First-principles data

At the PBE level, Ba₃Cd₂Sb₄ (C2/m) (+2% strain applied along the [010] axis) (remark: doubtful) shows a largest Ba–ligand distance in the first coordination shell of 3.852 Å. According to PBEsol, BaCo₂CN (Fmmm) (ε_biax = +1.5% in the (001) plane) has a largest Ba–ligand distance in the first coordination shell of 3.289 Å and a strain along the (001) plane normal of -1.077 %. According to PBEsol, BaSrHfTiO₆ (Pmmm) (ε_biax = +1% in the (100) plane) has a largest Ba–ligand distance in the first coordination shell of 2.880 Å and a strain along the (100) plane normal of -0.521 %. At the LDA level, Ba₂InSbSe₅ (Cmc2₁) shows a largest Ba–ligand distance in the first coordination shell of 3.562 Å. According to PBEsol, BaTiO₂S (Pmm2) (ε_biax = -1.6% in the (010) plane) has a largest Ba–ligand distance in the first coordination shell of 3.105 Å and a strain along the (010) plane normal of 0.506 %. At the PBE level, BaSi (Cmcm) (P = 0.5 GPa) shows a largest Ba–ligand distance in the first coordination shell of 4.200 Å and a volumetric change of -1.477 %. At the r2SCAN level, BaCoF₄ (Cmc2₁) shows a largest Ba–ligand distance in the first coordination shell of 2.821 Å. According to PBE, GdFeO3-type BaZrS₃ (ε_biax = -1.5% in the (010) plane) has a largest Ba–ligand distance in the first coordination shell of 3.437 Å and a strain along the (010) plane normal of 1.121 %. According to PBE, Ba₂Sn (Pnma) has a largest Ba–ligand distance in the first coordination shell of 3.793 Å. According to r2SCAN, BaCaMg₄P₄ (P2/m) (ε_biax = +1% in the (100) plane) has a largest Ba–ligand distance in the first coordination shell of 3.221 Å and a strain along the (100) plane normal of -0.538 %. According to PBE, Ba₂CaHf₃O₉ (Amm2) (+2.4% strain applied along the [100] axis) has a largest Ba–ligand distance in the first coordination shell of 3.693 Å and a ⟨ε⊥⟩ of -0.486 %. According to PBEsol, BaSrTi₂O₆ (Pmm2) (+2.25% strain applied along the [100] axis) has a largest Ba–ligand distance in the first coordination shell of 2.855 Å and a ⟨ε⊥⟩ of -0.671 %. At the PBE level, BaNaAgSnSe₄ (C2) (P = 2 GPa) shows a largest Ba–ligand distance in the first coordination shell of 3.446 Å and a volumetric change of -5.934 %. At the PBE level, Ba₂AgSi₃ (Fddd) (+2.4% strain applied along the [001] axis) shows a largest Ba–ligand distance in the first coordination shell of 3.662 Å and a ⟨ε⊥⟩ of -0.373 %. According to r2SCAN, Ba₂SrTi₃O₉ (Pmm2) (-1% strain applied along the [100] axis) has a largest Ba–ligand distance in the first coordination shell of 2.916 Å and a ⟨ε⊥⟩ of 0.360 %. According to PBEsol, orthorhombic Ba₂SiO₄ (ε_biax = -1.5% in the (010) plane) has a largest Ba–ligand distance in the first coordination shell of 2.783 Å and a strain along the (010) plane normal of 1.306 %. At the r2SCAN level, BaSnS₂ (P2₁/c) (-1% strain applied along the [010] axis) shows a largest Ba–ligand distance in the first coordination shell of 3.245 Å and a ⟨ε⊥⟩ of 0.161 %. At the PBEsol level, ordered Ba₀.₅Ca₀.₅Si₂ (C222₁) (ε_biax = +0.75% in the (010) plane) shows a largest Ba–ligand distance in the first coordination shell of 4.018 Å and a strain along the (010) plane normal of -0.393 %. According to r2SCAN, Ba2YInSe5 (Cmc21) (+1% biaxial strain in the (001) plane) has a largest Ba–ligand distance in the first coordination shell of 3.815 Å and a strain along the (001) plane normal of -0.949 %. At the PBE level, CsBaSb₄ (Pm) (ε_biax = +0.5% in the (100) plane) shows a largest Ba–ligand distance in the first coordination shell of 4.338 Å and a strain along the (100) plane normal of -0.393 %. At the PBEsol level, Ba₂LaNbO₆ (C2/m) (ε_biax = -2% in the (001) plane) shows a largest Ba–ligand distance in the first coordination shell of 2.768 Å and a strain along the (001) plane normal of 2.095 %. At the PBEsol level, BaPbZr₂O₆ (Pmm2) (ε_biax = -2% in the (001) plane) shows a largest Ba–ligand distance in the first coordination shell of 3.205 Å and a strain along the (001) plane normal of 2.072 %. At the r2SCAN level, Ba₂LaCu₂TlO₇ (Pmm2) (-0.5% strain applied along the [001] axis) shows a largest Ba–ligand distance in the first coordination shell of 2.924 Å and a ⟨ε⊥⟩ of 0.155 %. At the r2SCAN level, Ba₃Al₂Si₂ (Immm) shows a largest Ba–ligand distance in the first coordination shell of 3.696 Å.